{"formula": "alpha-Al2O3", "sg": "R-3c", "case": "Ge on Al's site next to interstitial H, charge -1, spin 1/2, about C3 symmetry, nucleus: O with 4 Al at 1.88 to 1.99 Å and 1 H at 2.05 Å, 3.1 Å from the atom with the most spin, mean of 3 alike", "xc": "r2SCAN on HSE06 geometries", "remark": "in a test radical the isotropic part was over 25% off the all-electron value", "isotropic ¹⁷O HFCC [MHz]": -7.08, "anisotropic part b of the ¹⁷O hyperfine interaction (A∥ = a_iso + 2b) [MHz]": -1.70}
{"formula": "HfO2", "sg": "Pca21", "case": "N on O's site, charge +2, spin 1/2, on the O site with 3 Hf at a mean 2.10 Å, about C1 symmetry, nucleus: O with 1 N at 1.39 Å and 3 Hf at 2.21 to 2.42 Å, 1.39 Å from the atom with the most spin", "xc": "DD-PBE0 on HSE06 geometries", "remark": "the electron may be partly the host's own", "isotropic ¹⁷O HFCC [MHz]": -11.3, "anisotropic part b of the ¹⁷O hyperfine interaction (A∥ = a_iso + 2b) [MHz]": -24.5, "CQ(¹⁷O) [MHz]": -11.2, "spin density integrated over the atom's Voronoi cell [electrons]": 0.134}
{"formula": "α-quartz SiO2", "case": "boron–magnesium complex (B_Si–Mg_Si), charge -2, spin 1/2, about C1 symmetry, nucleus: O with 1 B at 1.47 Å and 1 Mg at 2.00 Å, with the most spin", "xc": "PBEsol on HSE06 geometries", "isotropic ¹⁷O HFCC [MHz]": -26.8, "anisotropic part b of the ¹⁷O hyperfine interaction (A∥ = a_iso + 2b) [MHz]": -113, "CQ(¹⁷O) [MHz]": -12.1, "spin density integrated over the atom's Voronoi cell [electrons]": 0.757}
{"formula": "HfZrO4", "sg": "Pc", "case": "interstitial H next to interstitial O, polar orthorhombic phase, Hf and Zr in alternate (001) planes, charge 0, spin 1/2, about C1 symmetry, nucleus: O with 1 H at 0.99 Å, 1 Hf at 2.14 Å and 2 Zr at 2.22 to 2.39 Å, part of the defect, 2.3 Å from the atom with the most spin", "xc": "DFT-HSE06", "remark": "this charge is never the stable one", "isotropic ¹⁷O HFCC [MHz]": -10.3, "anisotropic part b of the ¹⁷O hyperfine interaction (A∥ = a_iso + 2b) [MHz]": -2.99, "CQ(¹⁷O) [MHz]": -4.52, "ηQ": 0.26, "spin density integrated over the atom's Voronoi cell [electrons]": 0.015, "l = 0 projected spin population in the atom's PAW sphere [electrons]": 0.001}
{"formula": "InGaZnO4", "sg": "P2/m, No. 10", "case": "iron dopant on a gallium site, Ga and Zn ordered in rows, charge +1, spin 2, about Cs symmetry, nucleus: O with 1 Fe at 1.81 Å and 3 In at 2.33 to 2.34 Å, 1.81 Å from the atom with the most spin", "xc": "r2SCAN on HSE06 geometries", "remark": "in a test radical the isotropic part was over 25% off the all-electron value", "isotropic ¹⁷O HFCC [MHz]": -5.58, "anisotropic part b of the ¹⁷O hyperfine interaction (A∥ = a_iso + 2b) [MHz]": 4.80}
{"formula": "Si2N2O", "sg": "Cmc2_1, No. 36", "case": "aluminum–vacancy complex (Al_Si–V_N), charge -1, spin 1/2, about C1 symmetry, nucleus: O with 2 Si at 1.62 to 1.65 Å, 3.69 Å from the atom with the most spin", "xc": "r2SCAN on HSE06 geometries", "remark": "in a test radical the isotropic part was over 25% off the all-electron value", "isotropic ¹⁷O HFCC [MHz]": -36.8, "anisotropic part b of the ¹⁷O hyperfine interaction (A∥ = a_iso + 2b) [MHz]": -3.00}
{"formula": "rutile GeO2", "sg": "P42/mnm", "case": "Al on Ge's site, charge 0, spin 1/2, about Cs symmetry, nucleus: O with 3 Ge at 1.89 to 1.90 Å, 2.66 Å from the atom with the most spin, mean of 2 alike", "xc": "PBEsol on HSE06 geometries", "isotropic ¹⁷O HFCC [MHz]": -0.89, "anisotropic part b of the ¹⁷O hyperfine interaction (A∥ = a_iso + 2b) [MHz]": -5.10, "CQ(¹⁷O) [MHz]": 7.13, "spin density integrated over the atom's Voronoi cell [electrons]": 0.030}
{"formula": "ZnO", "case": "phosphorus dopant on an oxygen site, charge 0, spin 1/2, about C1 symmetry, nucleus: O with 4 Zn at 1.96 to 1.98 Å, 3.3 Å from the atom with the most spin", "xc": "PBEsol on HSE06 geometries", "isotropic ¹⁷O HFCC [MHz]": -8.21, "anisotropic part b of the ¹⁷O hyperfine interaction (A∥ = a_iso + 2b) [MHz]": -5.20, "CQ(¹⁷O) [MHz]": -0.71, "spin density integrated over the atom's Voronoi cell [electrons]": 0.032}
{"formula": "β-Ga2O3", "case": "oxygen interstitial, charge -1, spin 1/2, about Ci symmetry, nucleus: O with 2 Ga at 2.00 Å and 2 O at 2.13 Å, part of the defect and with the most spin", "xc": "DD-PBE0 on HSE06 geometries", "remark": "this charge is never the stable one", "isotropic ¹⁷O HFCC [MHz]": -44.1, "anisotropic part b of the ¹⁷O hyperfine interaction (A∥ = a_iso + 2b) [MHz]": -118, "CQ(¹⁷O) [MHz]": -10.2, "spin density integrated over the atom's Voronoi cell [electrons]": 0.705}
{"formula": "hexagonal La2O3", "case": "oxygen-site vacancy, charge +1, spin 1/2, on the O site with 6 La at a mean 2.73 Å, about D3d symmetry, nucleus: O with 6 La at 2.69 to 2.76 Å, 5.11 Å from the atom with the most spin, mean of 2 alike", "xc": "r2SCAN on HSE06 geometries", "remark": "in a test radical the isotropic part was over 25% off the all-electron value", "isotropic ¹⁷O HFCC [MHz]": -0.49, "anisotropic part b of the ¹⁷O hyperfine interaction (A∥ = a_iso + 2b) [MHz]": -0.06}
{"formula": "HfSiO4", "sg": "I41/amd", "case": "N on O's site next to a vacancy of O, charge +2, spin 1/2, about Cs symmetry, nucleus: O with 1 Si at 1.63 Å and 2 Hf at 2.14 to 2.19 Å, 2.95 Å from the atom with the most spin, mean of 2 alike", "xc": "PBEsol on HSE06 geometries", "isotropic ¹⁷O HFCC [MHz]": -1.24, "anisotropic part b of the ¹⁷O hyperfine interaction (A∥ = a_iso + 2b) [MHz]": -1.57, "spin density integrated over the atom's Voronoi cell [electrons]": 0.008}
{"formula": "bixbyite In2O3", "sg": "Ia-3", "case": "Zn on In's site next to interstitial H, charge +1, spin 1/2, on the In site with 6 O at a mean 2.19 Å, about C1 symmetry, nucleus: O with 4 In at 2.14 to 2.29 Å, 2.66 Å from the atom with the most spin", "xc": "DFT-HSE06", "isotropic ¹⁷O HFCC [MHz]": -12.4, "anisotropic part b of the ¹⁷O hyperfine interaction (A∥ = a_iso + 2b) [MHz]": -15.9, "CQ(¹⁷O) [MHz]": -1.33, "ηQ": 0.33, "spin density integrated over the atom's Voronoi cell [electrons]": 0.089, "l = 0 projected spin population in the atom's PAW sphere [electrons]": 0.002}
{"formula": "rutile TiO2", "sg": "P4_2/mnm, No. 136", "case": "copper dopant on a titanium site, charge 0, spin 3/2, about C1 symmetry, nucleus: O with 3 Ti at 1.91 to 2.00 Å, 3.54 Å from the atom with the most spin, mean of 2 alike", "xc": "r2SCAN on HSE06 geometries", "remark": "a lower, rearranged state exists; in a test radical the isotropic part was over 25% off the all-electron value", "isotropic ¹⁷O HFCC [MHz]": -2.53, "anisotropic part b of the ¹⁷O hyperfine interaction (A∥ = a_iso + 2b) [MHz]": -2.05}
{"formula": "bixbyite Y2O3", "case": "nitrogen dopant on an oxygen site, charge +3, spin 1, about C1 symmetry, nucleus: O with 4 Y at 2.24 to 2.35 Å, 2.94 Å from the atom with the most spin", "xc": "DFT-HSE06", "remark": "this charge is never the stable one", "isotropic ¹⁷O HFCC [MHz]": -1.05, "anisotropic part b of the ¹⁷O hyperfine interaction (A∥ = a_iso + 2b) [MHz]": -1.29, "CQ(¹⁷O) [MHz]": -0.81, "ηQ": 0.49, "spin density integrated over the atom's Voronoi cell [electrons]": 0.012, "atomic p spin population ρp (PAW sphere) [electrons]": 0.010}